We ran DFT (r2SCAN) on Ag3Mg(AsO4)2 (P1) and found that its electrons per atom (filled shells, O 2p) is 5.0 and its band centre from the valence band top (filled shells, O 2p) is -3.39 eV.